DFT results

* one Cr atom on free-standing monolayer 1H-MoS2 with a vacancy of one Mo and three of its S neighbours (cut from the upper face), where it lands from above: r2SCAN+rVV10 net atomic charge of Cr from Bader analysis 0.95 e, Hirshfeld moment on Cr 2.73 μ_B, total magnetic moment 2 μ_B, closest Cr–S distance 2.26 Å, closest Cr–Mo distance 2.74 Å